First-principles data

In0.125Al0.75Ga0.125N–AlN heterointerface (substrate: GaN(0001)) | HSE06 with spin–orbit coupling | conduction band offset ΔEc (positive if lower in In0.125Al0.75Ga0.125N) 0.900 eV | calculated band gap of In0.125Al0.75Ga0.125N 4.08 eV | calculated band gap of AlN 5.08 eV
SiGe (Ge fraction 0.90625)–SiGe (Ge fraction 0.6875) heterointerface (substrate: Si0.75Ge0.25(001)) | HSE06 with spin–orbit coupling | conduction band offset ΔEc (positive if lower in Si0.09375Ge0.90625) -0.0948 eV | valence band offset ΔEv (positive if lower in Si0.3125Ge0.6875) 0.232 eV | calculated band gap of Si0.09375Ge0.90625 0.634 eV | calculated band gap of Si0.3125Ge0.6875 0.771 eV